First-principles data

Co2IrMo (Amm2) by DFT (PBEsol) → formation energy -0.17 eV atom⁻¹
Ti3Hf (P63/mmc) by HSE06 hybrid DFT (remark: doubtful: it includes the strain energy of another functional's geometry) → formation energy 0.02 eV atom⁻¹
CoCu6IrNiPt (P1), SL with (m, n) = (2, 2) by HSE06 hybrid DFT (remark: doubtful: it includes the strain energy of another functional's geometry) → formation energy -0.05 eV atom⁻¹
L12 Pt3Ag (Pm-3m) by TM (remark: doubtful: it includes the strain energy of another functional's geometry) → formation energy 0.03 eV atom⁻¹
CoScTi2 (P2_1/m) by r2SCAN meta-GGA → formation energy -0.12 eV atom⁻¹
Pd4Ag2AlGa (Pmmm), 2 + 2 superlattice by r2SCAN meta-GGA → formation energy -0.54 eV atom⁻¹
AgAuF4 (Pmmm), SL with (m, n) = (1, 1) by PBEsol+D3 (remark: doubtful: it includes the strain energy of another functional's geometry) → formation energy -0.84 eV atom⁻¹
MnAlB (C2/m) by DFT (PBEsol) → formation energy -0.35 eV atom⁻¹
BiCoIn2La (P4/mmm) by PET-OMat-S (machine-learned potential) → formation energy -0.37 eV atom⁻¹
CMgMoTi (P6_3mc) by AM05 (remark: doubtful: it includes the strain energy of another functional's geometry) → formation energy -0.32 eV atom⁻¹
AuCuGaGeLa (Imm2), SL with (m, n) = (3, 3) by HSE06 hybrid DFT → formation energy -0.64 eV atom⁻¹
Ir2MgSn2 (Pmmn) by DFT (PBEsol) → formation energy -0.35 eV atom⁻¹
CsKBa2Sb2 (P-3m1), 1 + 1 superlattice by r2SCAN meta-GGA → formation energy -1.00 eV atom⁻¹
Ge2IrNi (P2_1/c), SL with (m, n) = (2, 2) by r2SCAN meta-GGA → formation energy -0.33 eV atom⁻¹
PdPtV (Pmmm), SL with (m, n) = (1, 1) by DFT-LDA → formation energy -0.47 eV atom⁻¹
BaS3 (Aea2) by HSE06 hybrid DFT → formation energy -1.18 eV atom⁻¹
CuHf (P4/nmm) by r2SCAN meta-GGA → formation energy -0.15 eV atom⁻¹
Sc4CuAuZnAl (P3m1), 3 + 3 superlattice by r2SCAN+SOC (remark: doubtful: it includes the strain energy of another functional's geometry) → formation energy -0.51 eV atom⁻¹
SSeTe2Zn4 (I-4) by r2SCAN meta-GGA → formation energy -0.71 eV atom⁻¹
HfTiIr2 (Pmma), 2 + 2 superlattice by DFT (PBEsol) → formation energy -0.87 eV atom⁻¹
tetragonal NbO4Y by WC (remark: doubtful: it includes the strain energy of another functional's geometry) → formation energy -3.25 eV atom⁻¹
HfTiN (P2/m) by r2SCAN+SOC (remark: doubtful: it includes the strain energy of another functional's geometry) → formation energy -1.39 eV atom⁻¹
Fe2MnSi (P4/mmm) by r2SCAN meta-GGA (remark: doubtful) → formation energy -0.23 eV atom⁻¹
FeO6RuSr2 (Fm-3m) by DFT (PBEsol) (remark: doubtful) → formation energy -2.00 eV atom⁻¹
Ir2Pt2W (P4/m), SL with (m, n) = (1, 1) by r2SCAN meta-GGA → formation energy -0.15 eV atom⁻¹
BaLu2O2 (I4/mmm) by DFT (PBEsol) → formation energy -2.31 eV atom⁻¹
ReTe2 (P6_3/mmc) by HSE06 hybrid DFT (remark: doubtful: it includes the strain energy of another functional's geometry) → formation energy 0.13 eV atom⁻¹
HfIrSi (Pnma) by DFT-LDA (remark: doubtful: it includes the strain energy of another functional's geometry) → formation energy -1.17 eV atom⁻¹
Ga4HfSc (Pmma), SL with (m, n) = (2, 2) by SevenNet-0 (machine-learned potential) → formation energy -0.46 eV atom⁻¹
LiNbO3-type MgTiO3 (R3c) by DFT (PBEsol) → formation energy -3.06 eV atom⁻¹ [experimental value: MgTiO3 (R-3): formation enthalpy -1573.6 kJ/mol]
Cd4SSeTe2 (I-4) by DFT (PBEsol) → formation energy -0.48 eV atom⁻¹
Ta4FeCo (I422) by HSE06 hybrid DFT (remark: doubtful: it includes the strain energy of another functional's geometry) → formation energy 0.14 eV atom⁻¹